compound & symmetry & case & theory & result \\
\hline
C15 CaNi2 & Fd-3m, No. 227 & - & optPBE-vdW & bulk modulus B 91 GPa \\
hexagonal SiP2O7 & P6_3/m, No. 176 & -2% biaxial strain in the (0001) plane & DFT-PBEsol & direction-averaged hole mass m_h (harmonic mean) 1.882 mₑ; energy relative to the unstrained structure 5.137 meV per atom; mean biaxial stress (tension positive) -3.087 GPa \\